LAK predicts that BaPb2Nb2O8 (R3m) has a calculated band gap of 4.24 eV.

HSE06 predicts that TiNiCu4Al2 (Pmmm) has a calculated band gap of 0.00 eV.